First-principles data

According to DFT (r2SCAN), Sr₃N₂ [C2/m, No. 12] has a d_min(N–first shell) of 2.492 Å and a distance from N to its farthest first-shell neighbor of 2.943 Å.